First-principles data

Formula, Symmetry, System, Theory, Remark, Result
SrMoO4(112) [I41/a] deposited on RbTmO2(10-14) [R-3m], -, -, r²SCAN+rVV10, -, work of interfacial separation 0.865 J m-2; closest atomic contact across the interface 2.50 Å; interface dipole potential 2.06 eV
"GaAs/In0.25Al0.6875Ga0.0625As0.875P0.125 heterojunction, strained to GaAs (001)", -, -, HSE06 + SOC, -, conduction band offset ΔEc (positive if lower in GaAs) 0.196 eV; valence band offset ΔEv (positive if lower in In0.25Al0.6875Ga0.0625As0.875P0.125) 0.345 eV; computed energy gap of GaAs 1.30 eV; computed energy gap of In0.25Al0.6875Ga0.0625As0.875P0.125 1.85 eV
"CaTe(100) [Fm-3m]/Ag2MoO4(110) [Fd-3m] interface, lattice match 2", -, -, r²SCAN+rVV10 with HSE06 band edges, -, valence band offset ΔEv (positive if lower in Ag2MoO4) 1.22 eV; conduction band offset ΔEc (positive if lower in Ag2MoO4) -0.255 eV
FeAs2(101) [Pnnm]/MgAl2O4(100) [Fd-3m] interface, -, -, r²SCAN+rVV10 with HSE06 band edges, -, valence band offset ΔEv (positive if lower in MgAl2O4) 3.67 eV; conduction band offset ΔEc (positive if lower in MgAl2O4) -2.28 eV
WSi2(001) [I4/mmm] deposited on MgO(100) [Fm-3m], -, -, r²SCAN+rVV10, this method failed a lab check: work of separation, work of interfacial separation 0.769 J m-2
"LaSeF(10-14) [P63/mmc] deposited on BaSnO3(100) [Pm-3m], lattice match 2", -, -, r²SCAN+rVV10, -, work of interfacial separation 1.55 J m-2; closest atomic contact across the interface 2.10 Å; interface dipole potential 0.846 eV
Tm2O2S(0001) [P-3m1] with a Zr(0001) [P63/mmc] overlayer, -, -, r²SCAN+rVV10 with HSE06 band edges, this method failed a lab check: a barrier's change between two metals on one substrate; 4f levels left out, ΦBn 0.763 eV; ΦBp 3.37 eV
"Cu2SnTe3(010) [Imm2] deposited on RbCaF3(110) [Pm-3m], lattice match 4", -, -, r²SCAN+rVV10, -, closest atomic contact across the interface 2.06 Å; interface dipole potential 0.426 eV
TlInS2(0001) [P63/mmc] with a CuAl2(211) [I4/mcm] overlayer, -, -, r²SCAN+rVV10 with HSE06 band edges, this method failed a lab check: a barrier's change between two metals on one substrate, ΦBn 0.0267 eV; ΦBp 0.757 eV
Cc Ga2Se3(010) on F-43m DyNiSb(110), -, -, r²SCAN+rVV10 with HSE06 band edges, 4f levels left out, valence band offset ΔEv (positive if lower in DyNiSb) -1.08 eV; conduction band offset ΔEc (positive if lower in DyNiSb) 0.545 eV
KYS2(10-14) [R-3m] deposited on SiGe(110) [F-43m], -, -, r²SCAN+rVV10, -, work of interfacial separation 0.680 J m-2; closest atomic contact across the interface 2.26 Å; interface dipole potential -1.81 eV
"InP/GaPSb (50% Sb) heterojunction, strained to InP (001)", -, -, HSE06 + SOC, -, conduction band offset ΔEc (positive if lower in InP) 0.392 eV; valence band offset ΔEv (positive if lower in GaP0.5Sb0.5) -0.709 eV; computed energy gap of InP 1.38 eV; computed energy gap of GaP0.5Sb0.5 1.07 eV
Pb2O3(10-2) [P21/c] deposited on SiO2(10-10) [P3221], -, -, r²SCAN+rVV10, -, closest atomic contact across the interface 1.63 Å
Zr2Ni(211) [I4/mcm] deposited on Li(110) [Im-3m], -, -, r²SCAN+rVV10, -, work of interfacial separation 1.82 J m-2; closest atomic contact across the interface 2.45 Å; contact potential difference (CPD) 0.726 eV
NaTmS2(10-14) [R-3m] deposited on CaS(100) [Fm-3m], -, -, r²SCAN+rVV10, -, work of interfacial separation 1.26 J m-2; closest atomic contact across the interface 2.74 Å; interface dipole potential 0.378 eV
TiTe2(0001) [P-3m1] deposited on Cu2O(111) [Pn-3m], -, -, r²SCAN+rVV10, -, closest atomic contact across the interface 2.53 Å; interface dipole potential 0.220 eV
Na2O(111) [Fm-3m] deposited on TiO2(101) [I41/amd], -, -, r²SCAN+rVV10, -, work of interfacial separation 1.00 J m-2; closest atomic contact across the interface 1.73 Å; interface dipole potential -2.38 eV
GeTe(111) [Fm-3m] deposited on La2O2Se(0001) [P-3m1], -, -, r²SCAN+rVV10, -, work of interfacial separation 0.534 J m-2; closest atomic contact across the interface 3.02 Å; interface dipole potential 0.373 eV
"β-(Al0.625Ga0.375)2O3/β-(Al0.75Ga0.25)2O3 heterojunction, strained to β-Al0.5Ga1.5O3 (001)", -, -, a dielectric-dependent hybrid + SOC, -, conduction band offset ΔEc (positive if lower in β-(Al0.625Ga0.375)2O3) 0.159 eV; computed energy gap of β-(Al0.625Ga0.375)2O3 6.49 eV; computed energy gap of β-(Al0.75Ga0.25)2O3 6.75 eV
Im-3m Nb(110) on Cmc21 BaZnF4(010), -, -, r²SCAN+rVV10, -, closest atomic contact across the interface 2.25 Å; interface dipole potential 1.94 eV
"R-3m GeSb2Te4(0001) on Fd-3m Si(111), fit 2", -, -, r²SCAN+rVV10, -, closest atomic contact across the interface 2.63 Å
"LaAlO3(110) [Pm-3m] deposited on BiOF(001) [P4/nmm], lattice match 2", -, -, r²SCAN+rVV10, -, work of interfacial separation 1.00 J m-2; closest atomic contact across the interface 1.90 Å; interface dipole potential 0.545 eV
Ir(100)/1L-GaSe junction, -, -, r²SCAN+rVV10 with HSE06 band edges, "this method failed a lab check: a barrier's change between two contacts, against spectra", ΦBn 1.06 eV; ΦBp 1.92 eV
Au3Y2La, No. 11, "partner: MgO(001), face: (0 0 1)", r²SCAN+rVV10, -, work of adhesion Wad on MgO(001) (r2SCAN+rVV10) 0.71 J m-2; adhesion-to-cohesion ratio for contact with MgO(001) at the r²SCAN-rVV10 level 0.32; excess energy per unit area of the interface with MgO(001) (r²SCAN with rVV10 nonlocal correlation) 1.66 J m-2
Pm-3m ScPt3(100) on R-3m Th3N4(0001), -, -, r²SCAN+rVV10 with HSE06 band edges, this method failed a lab check: a barrier's change between two metals on one substrate, ΦBn 1.51 eV; ΦBp 0.727 eV
Ia-3 Tm2O3(110) on R3m InSe(0001), -, -, r²SCAN+rVV10 with HSE06 band edges, 4f levels left out, valence band offset ΔEv (positive if lower in InSe) -0.659 eV; conduction band offset ΔEc (positive if lower in InSe) 3.86 eV
CoPt(001) [P4/mmm] deposited on TiO2(112) [I41/amd], -, -, r²SCAN+rVV10, this method failed a lab check: work of separation, work of interfacial separation 1.59 J m-2
Fddd TiSi2(010) on Im-3m W(110), -, -, r²SCAN+rVV10, -, work of interfacial separation 4.40 J m-2; closest atomic contact across the interface 2.41 Å; contact potential difference (CPD) -0.560 eV
Cu2ZnSiS4(010) [Pmn21] with a ScS(100) [Fm-3m] overlayer, -, -, r²SCAN+rVV10 with HSE06 band edges, this method failed a lab check: a barrier's change between two metals on one substrate, ΦBn 0.274 eV; ΦBp 2.43 eV
CdY/a-HfO2, -, -, r²SCAN with HSE06 band edges, a learned potential made the glass; doubtful, ΦBp 4.52 eV
"Sn(100) [I41/amd] deposited on Th(110) [Fm-3m], lattice match 4", -, -, r²SCAN+rVV10, -, work of interfacial separation 2.37 J m-2; closest atomic contact across the interface 3.21 Å; contact potential difference (CPD) 0.891 eV
CsAu(110) [Pm-3m] deposited on GeSb2Te4(0001) [R-3m], -, -, r²SCAN+rVV10, -, work of interfacial separation 0.347 J m-2; closest atomic contact across the interface 2.96 Å; interface dipole potential -1.04 eV